| Crystal | Symmetry | Functional | ion-clamped dielectric constant (r²SCAN) |
|---|---|---|---|
| BiOSe | I4/mmm | DFT-r2SCAN | 11.22 |
| Hg3CdIn3Ga3Sn4P14 | C2 | DFT-r2SCAN | 11.47 |
| LiCuTe | F-43m | DFT-r2SCAN | 8.20 |
| Ca4SnSe4S | C2/m | DFT-r2SCAN | 6.29 |
| Ge2Si17 | R3 | DFT-r2SCAN | 11.98 |
| BeSiSb2 | I-42d | DFT-r2SCAN | 12.12 |
| RbHgI3 | P4/mmm | DFT-r2SCAN | 5.61 |
| Zn2SiS4 | I-4 | DFT-r2SCAN | 5.33 |
| normal spinel MgGa2O4 | - | DFT-r2SCAN | 3.43 |
| BaSrCaH4Cl2 | I4mm | DFT-r2SCAN | 3.48 |
| Ca3LaH9 | P-3m1 | DFT-r2SCAN | 4.61 |
| Al4(P2S6)3 | C2 | DFT-r2SCAN | 5.70 |
| Na2MoO4 | Fd-3m | DFT-r2SCAN | 2.81 |
| YTiNbO6 | P21/c | DFT-r2SCAN | 4.95 |
| HgCdBe3Se5 | Cc | DFT-r2SCAN | 6.68 |
| LiBaSrMg2AlN4 | P21/m | DFT-r2SCAN | 5.57 |
| Li2C2 | Immm | DFT-r2SCAN | 3.14 |
| LiPtRhO4 | P2_1/m | DFT-r2SCAN | 6.25 |
| ScSbO3 | P-31c | DFT-r2SCAN | 3.76 |
| ordered Bi2Te0.5Se2.5 | P-3m1 | DFT-r2SCAN | 15.08 |
| Li2Al2W3TeO16 | Cmm2 | DFT-r2SCAN | 4.74 |
| InAl(PO4)2 | C2/m | DFT-r2SCAN | 2.95 |
| TaO(AsO4) | Pnma | DFT-r2SCAN | 3.54 |
| MgAl2Te4 | I-4 | DFT-r2SCAN | 6.35 |